Simulation summary

[DFT-LDA] Hf0.5Zr0.5O2 (Pca2₁) doped with Ti at 12.5% of the cation sublattice, (001)-oriented film at -2% epitaxial strain, biaxial, one Hf14Zr14Ti4O64 special quasirandom structure, uniform switching through the Pbcm phase, oxygen ions passing through the cation planes (remark: not checked against measurements): switching barrier = 103.5 meV per formula unit, energy of the reversed state relative to the start, with the dopants left in place = 0.2 meV per formula unit, spontaneous polarization (half the charge switched along c) = 65.6 μC/cm²
[LAK on r2SCAN geometries] amorphous In-Ga mixed oxide with a molar In-to-Ga ratio of 2:1, In atom (bonded to 6 O; 3.84 Å from the defect) at an O vacancy holding two H (charge +2; as one H on metal and a hydroxyl; the missing O was bonded to 4 In; nearest metals In at 2.1 Å, In at 2.2 Å, In at 2.5 Å, In at 2.6 Å and Ga at 3.6 Å) (remark: such values missed their lab check, which had only other elements; a learned potential made the glass): quadrupole coupling C_Q of ¹¹⁵In = -109 MHz
[ωB97M-V//ωB97X-D3(BJ)] the gas-phase ligand exchange PtCl2(CO)2 + GeH4 → PtHCl(CO)2 + GeH3Cl (remark: not checked against measurements): reaction enthalpy at 298 K = -47.3 kJ/mol, Gibbs energy of reaction at 100 °C and 1 bar = -58.0 kJ/mol, Gibbs energy of reaction at 200 °C and 1 bar = -61.0 kJ/mol, Gibbs energy of reaction at 300 °C and 1 bar = -64.0 kJ/mol, Gibbs energy of reaction at 400 °C and 1 bar = -67.0 kJ/mol
[r2SCAN meta-GGA] c-silicon, nitrogen-aluminum pair (N_{Si}–Al_{Si}), net magnetization 0 μB (q = 0), 1 μB (q = -1) (remark: such energies were too low in their lab check): vertical photoionization energy (electron release from charge -1) = 0.65 eV, vertical emission energy if radiative (hole capture at charge -1) = 0.12 eV